Calculated properties

Q: What does DFT (r2SCAN) give for the (100) surface of FeF3 (Pmma)?
A: The surface energy γ is 0.56 J m⁻².

Task: estimate the r2SCAN+rVV10 result for monoclinic InAlNbTe$_{5}$ (P2).
Answer: theoretical minimum vertical gap between the valence and conduction bands 0.12 eV

Q: What does r2SCAN+rVV10 give for Si3BP5 (P3m1)?
A: The formation enthalpy is -0.14 eV/atom.

Task: estimate the DFT (r2SCAN) result for La2CuSiN4 (#2).
Answer: mean atomic volume 15.2 A^3/atom

Q: What does DFT (r2SCAN) give for tetragonal Mn$_{4}$Fe$_{5}$ (I4/mmm)?
A: The bulk modulus B$_{0}$ is 98 GPa.

Task: estimate the DFT (r2SCAN) result for Sr3BiO5 (C2/c).
Answer: mean atomic volume 16.9 A^3/atom

Q: What does DFT (r2SCAN) give for Ba3Gd4O9 (R32)?
A: The bulk modulus B$_{0}$ is 106 GPa.

Task: estimate the r2SCAN+DMFT at 600 K with U = 9.2 eV and a fixed double counting result for Mn2TiSi (Fm-3m) (u: 9.2, double counting: fixed, bands: r2scan, kelvin: 600).
Answer: minimum of the magnetic-ion character at the VBM and at the CBM (DMFT, 0 if gapless or if the gap is set by a wide band) 0.00 %

Q: What does DFT (r2SCAN) give for tetragonal Tb$_{2}$FeGa$_{8}$ (P4/mmm)?
A: The bulk modulus B$_{0}$ is 79 GPa.

Q: What does PBE0 give for tetragonal Si$_{13}$CO$_{28}$ (I$\bar{4}$)?
A: The density ρ is 2.29 g/cc and the energy above the lowest-energy combination of other phases is 51 meV/atom.

Task: estimate the DFT (r2SCAN) result for trigonal CuIn$_{3}$Si$_{2}$ (P$\bar{3}$m1).
Answer: total magnetic moment per atom 0.00 Bohr magnetons per atom

Task: estimate the PET-OMat, harmonic, on a structure that the potential relaxed and DFT didn't result for rhombohedral Fe$_{3}$Sb$_{2}$ (R$\bar{3}$m).
Answer: minimum optical mode frequency at Γ from a machine-learning force field (MLFF, imaginary modes negative) 77 1/cm, ML-potential frequency of the top Gamma-point phonon excluding the LO shift 220 1/cm, lowest vibrational wavenumber among modes that double the unit cell (machine-learned force field, negative when imaginary) 51 1/cm, MLIP minimum phonon frequency ω$_{min}$ (negative if imaginary, otherwise 0) 0 1/cm, maximum phonon frequency (machine-learning potential) 229 1/cm and mean phonon frequency ⟨ω⟩ (MLIP) 137 1/cm

Task: estimate the DFT (r2SCAN) result for monoclinic FeCo$_{8}$Ir$_{3}$B$_{4}$ (Pm).
Answer: slope of wavenumber versus pressure for the highest mode at the Brillouin zone centre 3.38 cm⁻¹ per GPa, Grüneisen constant of the highest-wavenumber vibration at the Brillouin zone centre 1.31, pressure slope dν/dP of the highest-wavenumber Raman band 3.38 cm⁻¹ per GPa, min. mode Gruneisen parameter at Γ (wavenumbers over 50 cm⁻¹) 0.81, hydrostatic bulk modulus 259 GPa and highest Γ-point phonon frequency without LO–TO splitting 668 1/cm

Task: estimate the DFT (r2SCAN) result for Fe2Ni2Ir (C2/m).
Answer: maximum local magnetic moment 3.18 μB, J$_{s}$ 0.89 T, abs(P(E$_{F}$)) 37 % and min(E$_{non}$-FM) − E$_{FM}$ -35 meV per magnetic atom

Q: What does r2SCAN+rVV10 give for SmPtGeBr7 (P-1) (remark: 4f moments left out)?
A: The total magnetic moment per atom is 0.00 Bohr magnetons per atom.

Task: estimate the DFT (r2SCAN) result for a (321)-oriented surface of tetragonal Ti$_{2}$Si (I4/mcm).
Answer: surface energy γ 2.52 J m⁻²